[r²SCAN+SOC] AlB2-type B₂Hf: formation energy = -1.07 eV/atom [experiment: formation enthalpy -336.1 kJ/mol (298 K)]
[r²SCAN+D3(BJ)-ATM] InGaAl2Sb4 in Cm: formation energy = -0.22 eV/atom
[GGA-PBEsol] SrCaO4 in C2: formation energy = -2.02 eV/atom
[SCAN] Ba2TaNO3 in Cmcm (remark: doubtful: it includes the strain energy of another functional's geometry): formation energy = -2.79 eV/atom
[r²SCAN+SOC] Al₂BaCu₂Mg in P-3m1: formation energy = -0.21 eV/atom
[r²SCAN+rVV10] MgLu2RhO6 in R-3: formation energy = -2.75 eV/atom
[MACE-MPA-0 (machine-learned potential)] AgCaP in P6₃/mmc: formation energy = -0.73 eV/atom
[PET-MAD-S 1.6 (machine-learned potential)] CdCu₂GeS₂Se₂ in Fmm2: formation energy = -0.48 eV/atom
[r²SCAN] YPt5 in F-43m: formation energy = -0.67 eV/atom
[r²SCAN] VTaNbIr in F-43m: formation energy = -0.40 eV/atom
[WC] Al₂LaZn₂ in P4/mmm: formation energy = -0.41 eV/atom
[GGA-PBEsol] AgGaTiZn in P4mm: formation energy = -0.23 eV/atom
[AM05] LiScPtSn in F-43m: formation energy = -0.95 eV/atom
[PET-OMat-S (machine-learned potential)] CoRbSe₂ in I-4m2: formation energy = -0.50 eV/atom
[HSE] Al₃As₅BGa in R3m: formation energy = -0.35 eV/atom
[BEEF-vdW] As₄Ba₃CaP₄ in Cm: formation energy = -0.73 eV/atom
[r²SCAN] Fe₃OsRu₂Ta₃Zn₃ in Imm2 (remark: doubtful: it includes the strain energy of another functional's geometry): formation energy = -0.09 eV/atom
[HSE] C₄GePb₅ in Cm: formation energy = 1.34 eV/atom
[MACE-MPA-0 (machine-learned potential)] HfN₃NaZr in C2/m: formation energy = -1.43 eV/atom
[HSE] Bi₄CdGa₄Se in R3m: formation energy = -0.18 eV/atom
[PET-OMat-S (machine-learned potential)] CsPbSb in R3m: formation energy = -0.30 eV/atom
[DFT-LDA] Ge₄P₄Ru in P1 (remark: doubtful: it includes the strain energy of another functional's geometry): formation energy = -0.26 eV/atom
[DFT-LDA] Ti2Si2O7 in C2/m (remark: doubtful: it includes the strain energy of another functional's geometry): formation energy = -3.15 eV/atom
[r²SCAN+rVV10] Rh₂V in Cmcm: formation energy = -0.36 eV/atom
[r²SCAN] CaSe₂Sn in P4/mmm: formation energy = -1.37 eV/atom
[DFT-LDA] Cs₂SnSrTe₄ in I-42m (remark: doubtful: it includes the strain energy of another functional's geometry): formation energy = -0.91 eV/atom
[r²SCAN] Co₃PtRu₂Ta₂ in C2/m: formation energy = -0.21 eV/atom
[r²SCAN] Br₃InTl in R3: formation energy = -1.05 eV/atom
[N12] KO₂RbZn in I4mm: formation energy = -1.19 eV/atom
[GGA-PBEsol] Br₂Cl₂Cs₂Sn in I4/mmm: formation energy = -1.59 eV/atom
[r²SCAN] Cu₃S₃SeV in R3m: formation energy = -0.70 eV/atom
[r²SCAN+SOC] InSbV₆ in Pm-3: formation energy = -0.09 eV/atom